First-principles data

ZrReS4 (P-6m2)
functional: r2SCAN+SOC
density of states N(E) averaged over approximately EF ± 0.2 eV: 0.541 states/eV per atom

ordered LaNiGa1.5Al0.5 (Amm2), -3% biaxial strain in the (010) plane
functional: PBE
density of states N(E) averaged over approximately EF ± 0.2 eV: 0.698 states/eV per atom
elastic strain energy: 22.37 meV atom⁻¹
half-trace of the in-plane stress tensor (compression negative): -6.106 GPa

Fe3Pd5 (Pm)
functional: PBEsol
density of states N(E) averaged over approximately EF ± 0.2 eV: 0.831 states/eV per atom
spin polarization around the Fermi energy: -52.97 %
largest atomic spin magnetic moment: 2.982 μB

ordered ReS1.5Se0.5, 2D sheet
functional: WC
density of states N(E) averaged over approximately EF ± 0.2 eV: 0.281 states/eV per atom